Task: estimate the r2SCAN result for FeGeY (Cmcm).
Answer: net spin moment 0.00 μ_B/atom

Q: What does r2SCAN+DMFT at 600 K with a fixed double counting give for B8MnV3 (P6/mmm) (double counting: fixed, bands: r2scan, kelvin: 600)?
A: The magnetic-ion contribution to the states at the poorer edge of the DMFT gap (0 if there is no gap or a wide band sets it) is 0.00 %.

Task: estimate the PBEsol+DMFT at 600 K result for CrNb9O7 (P4/mmm) (double counting: following, bands: pbesol, kelvin: 600).
Answer: magnetic-ion contribution to the states at the poorer edge of the DMFT gap (0 if there is no gap or a wide band sets it) 0.00 %

Q: What does r2SCAN give for the B2Ni2Tc (111) surface (C2/m) (ISPIN = 1)?
A: The WF is 5.03 eV.

Task: estimate the PBEsol+DMFT at 600 K result for CrN6Nb11 (Cm) (double counting: following, bands: pbesol, kelvin: 600).
Answer: magnetic-ion contribution to the states at the poorer edge of the DMFT gap (0 if there is no gap or a wide band sets it) 0.00 %

Task: estimate the r2SCAN+rVV10 result for InNbTe3 (Amm2) (remark: the magnetic order is undecided).
Answer: net spin moment 0.01 μ_B/atom

Q: What does r2SCAN fit to orders give for Mn2CrTeS2 (Ibam) (transition: Néel)?
A: The Weiss constant from a fit to ordered spin states is -1163 K.

Q: What does r2SCAN+rVV10 give for Ca5CAs2 (P21/c)?
A: The net spin moment is 0.00 μ_B/atom.

Q: What does r2SCAN give for the BeMn6Nb4Zn (10-11) surface (P-3m1)?
A: The specific surface energy is 2.34 J/m^2.

Q: What does r2SCAN give for C2Sr5Te (Cm)?
A: The cell volume per atom is 37.9 Å³ per atom.

Q: What does r2SCAN+rVV10 give for As2AuPaTh2 (P-3m1)?
A: The E_form is -1.06 eV/atom.

Task: estimate the r2SCAN result for LaN4ScSr3 (Cm).
Answer: calculated density 4.77 g/cm^3, decomposition energy ΔEd (compound minus competing phases) 170 meV per atom and E_coh per atom 4.64 eV/atom

Q: What does r2SCAN give for O6Os2Ru (Pnnm)?
A: The net spin moment is 0.00 μ_B/atom.

Task: estimate the r2SCAN result for AsFe4GeLa8N12P2Ti4 (Pmm2).
Answer: E_form -1.47 eV/atom

Task: estimate the r2SCAN+rVV10 result for Sb2SnTe (R-3m).
Answer: calculated density 6.35 g/cm^3, decomposition energy ΔEd (compound minus competing phases) 10 meV per atom, E_coh per atom 3.02 eV/atom and electronic density of states at the Fermi level N(EF) 0.04 per eV per atom

Q: What does r2SCAN+DMFT at 600 K with a fixed double counting, paramagnetic give for Mn3Nb12Ru (Pm-3m) (double counting: fixed, bands: r2scan, kelvin: 600)?
A: The paramagnetic DMFT band gap is 0.0 eV, the mass enhancement m*/m from DFT+DMFT is 1.22, the Sommerfeld constant per formula unit calculated within DMFT is 39.5 mJ/(mol K²), the largest dynamically screened local magnetic moment along a single axis in the paramagnetic phase (DMFT) is 0.40 μ_B and the largest DMFT instantaneous on-site magnetic moment (z component) is 2.09 μ_B.